Computed values

Rb3HCl2 (P-3m1, No. 164) was studied in GGA-PBEsol, where its frequency of the lowest Γ-point optical mode (negative values denote imaginary frequencies) equals 46.47 cm-1, its mean high-frequency relative permittivity equals 2.536, its mean long-wavelength refractive index equals 1.593 and its linear birefringence (e-ray index minus o-ray index) equals 0.000.
Within mBEEF, the (010) surface plane of In3GaP3Sb (Amm2, No. 38) (20.9 Å film) is found to have an EA of 4.39 eV.
Within HSE, a Li_Cu center in Y2CuTe (P2_1/m, No. 11) (1 in 8) is found to have an electronic density of states near the Fermi level (within about 0.4 eV) of 0.497 states/eV per atom.
Within HSE06+D3, a 2D sheet of Hf3TiS4Se4 (Cm, No. 8) (1 layer) is found to have a mean nearest-neighbour (NN) spacing of 2.528 Å, a thickness t measured between outermost atomic centres of 3.192 Å, a lattice parameter a of 3.633 Å and a b lattice parameter of 12.55 Å.
Within AM05, a V_Ru (q = 0) center in Nb2RuSi2 (C2/m, No. 12) (30-atom cell, from the pure elements) (remark: doubtful: it includes the strain energy of another functional's geometry) is found to have a formation enthalpy of 3.37 eV.
Within r²SCAN, a W_Hf (q = 0) center in Hf2WIrO8 (Cmmm, No. 65) (24-atom cell, from the pure elements) is found to have a formation enthalpy of 5.56 eV.
The (001) surface of TlO4Br (Pnma) (7.6 Å film) was studied in sX-LDA, where its EA equals 3.75 eV.
The (100) surface plane of NiCu2Al (I4/mmm, No. 139) (7.0 Å film) was studied in AM05, where its electronic density of states near the Fermi level (within about 0.2 eV) equals 0.448 states/eV per atom.
A Hg_Au center in tetra-auricupride (AuCu) (1 in 16) was studied in HSE, where its electronic density of states near the Fermi level (within about 0.4 eV) equals 0.210 states/eV per atom.
Within GW (G₀W₀@r²SCAN), vanadium incorporated on the germanium sublattice in α-PbO2-type GeO2 (Pbcn, No. 60) (1 in 8) is found to have a calculated gap between the highest occupied and lowest unoccupied levels of 1.954 eV.
Within HSE, the (100) surface plane of Sr3Al2Sn2 (Immm, No. 71) (11.1 Å film) is found to have an electronic density of states near the Fermi level (within about 0.2 eV) of 0.577 states/eV per atom.
SrPtAl2Si (I4mm, No. 107) was studied in PET-OMAD-S (machine-learned potential), where its Hill-averaged shear modulus GH equals 43.79 GPa, its polycrystalline Young's modulus (Hill) equals 112.1 GPa, its elastic stiffness constant C11 equals 124.2 GPa, its elastic stiffness constant C12 equals 53.40 GPa, its elastic stiffness constant C13 equals 66.26 GPa and its elastic stiffness constant C33 equals 152.0 GPa.
Within vdW-DF-C09, an O_N center (site 3 of 3) in Ti4Nb2CN5 (C2/m, No. 12) (1 in 15) (remark: doubtful: it includes the strain energy of another functional's geometry) is found to have a substitution energy E_sub of -1.32 eV.
Within GGA-PBEsol, the (100) surface plane of Ag3Cu4 (I4/mmm, No. 139) (5.7 Å film) is found to have an electronic density of states near the Fermi level (within about 0.2 eV) of 0.324 states/eV per atom.
Within HISS, a V_Pd (q = 0) center (next to 5 Hf, 3 Pd and 4 Si) in HfPdSi (P2_1/m, No. 11) (36-atom cell) is found to have an electronic density of states near the Fermi level (within about 0.4 eV) of 0.195 states/eV per atom.
Within GGA-PBEsol, a neutral N vacancy (site 4 of 5) in Zr8C3N5 (Cm) (48-atom cell, from the pure elements) is found to have a formation enthalpy of 3.04 eV.
A Co_Ni center in Nb3Ni (Pm-3n, No. 223) (1 in 8) was studied in PET-OMat-S (machine-learned potential), where its substitution energy E_sub equals 0.17 eV.
Within GGA-PBEsol, Fe3Co2Ga (C2/m, No. 12) is found to have a ΔHf of -0.08 eV per atom.
The (101) surface plane of FeCu2Al4 (I4/mmm, No. 139) (3.8 Å film) was studied in r²SCAN+rVV10, where its surface energy equals 1.84 J/m2.
Within OFR2, Au2Cu4MgZn (C222, No. 21) is found to have a ΔHf of -0.15 eV per atom.
Within TPSS, a neutral As vacancy in Ca2MgPAs (Cmc21) (30-atom cell) (remark: doubtful: the moment doesn't fit the electron count, so bands are partly filled on this k-mesh) is found to have a calculated largest spacing between adjacent energy levels near the Fermi level of 0.711 eV and a calculated gap between the highest occupied and lowest unoccupied levels of 0.000 eV.
Within r²SCAN+D3(BJ), a W_Ge center in chalcopyrite ZnGeAs2 (1 in 10) is found to have a total magnetic moment per cell of 2 μ_B and a largest single-site spin moment (m_max) of 1.150 μ_B.
Within HSE, a Re_Cu center in wurtzite-stannite MgCu2SiS4 (1 in 8) is found to have a calculated largest spacing between adjacent energy levels near the Fermi level of 1.171 eV, a calculated gap between the highest occupied and lowest unoccupied levels of 1.171 eV and a total magnetic moment per cell of 2 μ_B. In experiments on undoped MgCu2SiS4 (orthorhombic, Pmn21), the band gap is 3.2 eV.
Pt2Se3Te (P2/m) was studied in r²SCAN+rVV10, where its lattice parameter a equals 6.599 Å, its b lattice parameter equals 3.813 Å and its cell parameter along the c axis equals 10.52 Å.